Computed values

compound & symmetry & system & method & remark & result \\
\hline
BaNi$_2$V$_2$O$_8$ & #148 & (01$\bar{1}$5) facet, terminated by O over 2 O, from the bulk band edges & HSE & - & ionization potential 8.0 eV \\
In$_2$Se$_2$S & #12 & sulfur-on-indium antisite, Wyckoff 4i, x = 0.12, y = 0, z = 0.44, growth conditions giving the defect its lowest formation energy & r2SCAN+rVV10 with HSE06 band edges & The perfect crystal gains by a distortion that a defect or a carrier set off in another calculation, so it is probably unstable at 0 K, and these numbers are for the undistorted form & formation energy with Fermi level at valence band top (charge +3) 1.48 eV; formation energy with Fermi level at valence band top (charge +2) 0.92 eV; formation energy with Fermi level at valence band top (charge +1) 0.52 eV; formation energy with Fermi level at valence band top (charge 0) 1.39 eV; formation energy with Fermi level at valence band top (charge -1) 2.41 eV \\
triclinic Sn$_2$P$_2$O$_7$ & - & (010) facet, terminated by half a layer of O over Sn, from the bulk band edges & r²SCAN & - & ionization potential 7.1 eV \\
HgCd$_2$Te$_2$Se & #36 & lithium substitutional on mercury, at the chemical potential limit most favorable to the defect & r2SCAN+rVV10 with HSE06 band edges & - & formation energy with Fermi level in mid gap 0.26 eV \\
Bi$_3$InMo$_2$O$_{12}$ & #15 & hole self-trapping & r²SCAN & - & trapping energy 0.35 eV; level above valence band 0.94 eV; distortion energy 0.59 eV \\
YNiGa$_2$ & #63 & (021) facet, terminated by Y over Ga & r²SCAN & - & surface energy 1.4 J/m² \\
Ga$_2$AlVO$_6$ & #15 & (001) facet, terminated by O over 2 O & r2SCAN+U & - & moment within spheres of topmost atoms (V) 1.38 μB \\
Chevrel-phase YbMo$_6$S$_8$ & - & (01$\bar{1}$2) facet, terminated by S over half a layer of S and Mo & r²SCAN & - & surface energy 0.7 J/m² \\
Cu$_6$TaNbSe$_8$ & #216 & tungsten substitutional on niobium, at the chemical potential limit most favorable to the defect & r2SCAN with HSE06 band edges & further charges may be stable & formation energy with Fermi level at valence band top (charge +1) -0.92 eV; formation energy with Fermi level at valence band top (charge -1) 2.81 eV \\
skutterudite Co2Ge3S3 & R-3 & (10-11) surface, ending in Ge2S2 over GeS2 and, on the other side, ending in GeS2 over Ge, pattern: 1 of 2 that end so & r²SCAN & - & mean surface energy 1.04 J/m²; mean tensile surface stress averaged over directions 0.1 N/m \\
Ni$_5$Ge$_3$ & #15 & neutral vacant nickel site, Wyckoff position 8f (0.17, 0.41, 0.59), in the Ni-rich limit & r²SCAN & - & unrelaxed formation energy 0.67 eV; change of net moment 0.0 μB \\
antiperovskite Sr$_3$PbO & - & (111) facet, terminated by half a layer of O over Sr$_3$Pb & r2SCAN+rVV10 & - & outer atoms move out from slab middle (O) -0.43 Å \\